DFT results

wurtzite AlN, Hf–O defect pair (Hf_{Al}–O_{N}), Cs-symmetric defect, net charge 0
functional: r²SCAN
interatomic distance d_O–Al from the defect O, averaged over 2 adjacent Al atoms: 1.789 Å
net μ_spin: 0 μB